| crystal | system | theory | remark | distance between the attacked W and the leaving O [angstrom] | separation between the W under attack and the incoming molecule's Br [angstrom] | r(Br_mol···H_transferred) [angstrom] | distance d(O–H) between the leaving and transferred atoms [angstrom] |
|---|---|---|---|---|---|---|---|
| amorphous phase of WO3 | reaction W-O + HBr → W-Br + H-O of one molecule with one W-O bond, post-reaction structure for one scissile bond (2.02 Å, chosen for a low TS), attacked W center bound to 5 O, leaving-group O to 2 W at 145° to the scissile bond | r²SCAN+rVV10 | a learned potential made the glass; other bonds change too; its cells are open ones, with large voids; the molecule splits at another bond first; the attacked bond doesn't fully break | 2.16 | 2.46 | 2.84 | 0.99 |